We ran r2SCAN meta-GGA on an added hydrogen atom in amorphous Ta₅₀Si₂₀N₃₀ (in one cell, at the most stable site, with nearby atoms Ta 1.85, Ta 1.85, N 2.41 Å away) (remark: a learned potential made the glass) and found that its Bader effective charge of H is -0.48 e, its approx. partial volume V_H is 2.5 Å³ and its max. host atom displacement (Si moves most) is 0.16 Å.